Calculated properties

the surface reaction MoOCl3_ads → MoCl3_ads + O_ads on Mo(110) with 10.7 × 10¹⁴ cm⁻² of preadsorbed NH (surface cell area 1.12 nm²) was studied in harmonic transition-state theory on r2SCAN+rVV10//rev-vdW-DF2 (remark: the same calculation in rev-vdW-DF2 missed its lab check on clean surfaces' barriers; the layer rearranges into a higher form than its reference, and a lower one may exist; may be too fast, as any rise to the separated fragments isn't counted; further bonds break past the saddle), where its log10 of the reaction probability per collision from the gas (300 °C, if the layer doesn't block it) equals 0.0.

Within harmonic transition-state theory on rev-vdW-DF2, the reaction Rh(EtCp)(chd)* → Rh(cyclo[C(CHCH3)CHCHCHCH])(chd)* + H* on Rh(111) precovered with 5.7 NH per nm² (1.57 nm² cell, chd: 1,3-cyclohexadiene) (remark: this method missed its lab check on clean surfaces' barriers; the barrier may be too high, as the path starts above the reactants' lowest state; any barrier to entering the layer is left out; may be too fast, as any rise to the separated fragments isn't counted) is found to have a log10 of the reaction probability per collision from the gas (300 °C, if the layer doesn't block it) of -5.9.